Simulation summary

r²SCAN predicts that SrLa$_{2}$WO$_{7}$ (P2$_{1}$/c, monoclinic) has a stiffness coefficient c$_{44}$ of 47.0 GPa, a stiffness coefficient c$_{55}$ of 67.4 GPa, a stiffness coefficient c$_{66}$ of 69.2 GPa, a stiffness coefficient c$_{15}$ of -4.7 GPa, a stiffness coefficient c$_{25}$ of -3.6 GPa and a stiffness coefficient c$_{35}$ of -17.3 GPa.